Simulation summary

When the band of the Si-O stretch of O bonded to Hf and Si (mixed with the bend of OH bonded to Si; motion of the slab's own bonds; the lower in wavenumber of 2 such; 2 modes per cell) at the reacting site after the step O-H* + O-Hf(NEtMe)3* → (O)2Hf(NEtMe)2* + HNEtMe (earlier: Hf(NEtMe)4 binds at O-H and loses NEtMe as HNEtMe) on a-SiO₂ with 4.1 surface OH sites per nm² (1.5 nm² cell) is calculated with r2SCAN+rVV10 (remark: one small patch, and a learned potential made the glass; the product may have lower forms), the bond length averaged over the stretching bonds is 1.610 angstrom, the longitudinal Cartesian force constant between the bonded atoms is 26.3 eV/Å² and the band composition (share of the assigned motion) is 37 %. When the band of the Hf-N stretch of NH bonded to Hf and Si (one mode per cell) at the reacting site after the step N-H* + HfCl4 → N-HfCl3* + HCl on Si(100)-(2×1) with coadsorbed NH₂ and H (one pair per dimer, all NH₂ along one edge of the dimer row) (1.2 nm² cell) is calculated with DFT-PBEsol (remark: the product may have lower forms), the bond length averaged over the stretching bonds is 1.999 angstrom. We ran r2SCAN+rVV10 on the band of the N-H stretch of hydrogen-bonded NH bonded to two Si (the lower in wavenumber of 2 such; one mode per cell) at the reacting site after the step N-H* + SiHCl3 → N-SiHCl2* + HCl on β-Si3N4(0001) with 6.0 NH2 and 6.0 NH per nm² (1.5 nm² cell) (remark: the product may have lower forms) and found that its bond length averaged over the stretching bonds is 1.029 angstrom, its longitudinal Cartesian force constant between the bonded atoms is 34.4 eV/Å² and its H-bond contact distance between H and N is 1.90 angstrom. We ran rev-vdW-DF2 on the band of the antisymmetric Ti-Cl stretch of Cl bonded to Hf and Ti (mixed with the antisymmetric Hf-O stretch of OH bonded to two Hf; one mode per cell) at the reacting site after the step O-H* + TiCl4 → O-TiCl3* + HCl on hydroxylated m-HfO₂(-111) with 2.3 terminal and 2.3 bridging OH groups per nm² (1.3 nm² cell) (remark: the product may have lower forms) and found that its bond length averaged over the stretching bonds is 2.333 angstrom. We ran r2SCAN+rVV10 on the band of the symmetric Hf-O stretch of O bonded to two Al and Hf (mixed with the Al-O stretch of O bonded to two Al and Hf; skeletal bend at Al bonded to six O; one mode per cell) at the reacting site after the step O-H* + O-Hf(OH)3* → (O)2Hf(OH)2* + H2O (earlier: HfCl4 binds at O-H and loses Cl as HCl, then H2O replaces the grafted group's Cl with OH, releasing HCl (three times)) on hydroxylated α-Al₂O₃(0001) with a bridging OH density of 15.3 nm⁻² (1.4 nm² cell) (remark: the product may have lower forms) and found that its bond length averaged over the stretching bonds is 1.958 angstrom, its longitudinal Cartesian force constant between the bonded atoms is 18.9 eV/Å² and its band composition (share of the assigned motion) is 34 %. We ran r2SCAN+rVV10 on the band of the C-H stretch of CH3 bonded to two Mo and Pt (the 3rd highest in wavenumber of 3 such; one mode per cell) at the reacting site after the step Pt(MeCp)Me3 → Pt(MeCp)Me2* + Me* on clean Mo(110) (1.1 nm² cell) (remark: other bonds also changed, which the equation doesn't show; the product may have lower forms) and found that its bond length averaged over the stretching bonds is 1.164 angstrom and its longitudinal Cartesian force constant between the bonded atoms is 14.5 eV/Å². When the band of the O-H stretch of weakly hydrogen-bonded OH bonded to Ga and In (one mode per cell) at the reacting site before the step O-H* + O-SiH3* → (O)2SiH2* + H2 (earlier: SiH3(NiPr2) binds at O-H and loses NiPr2 as HNiPr2) on amorphous InGaZnO4 with 6.9 OH per nm² (1.2 nm² cell) is calculated with DFT-PBEsol (remark: one small patch, and a learned potential made the glass), the bond length averaged over the stretching bonds is 0.982 angstrom. When the band of the Ir-O stretch of O bonded to Ir and Mo (2 modes per cell) at the reacting site after the step MoO2Cl2 → MoO2Cl* + Cl* on clean Ir(111) (1.0 nm² cell) is calculated with rev-vdW-DF2 (remark: the product may have lower forms), the bond length averaged over the stretching bonds is 2.135 angstrom.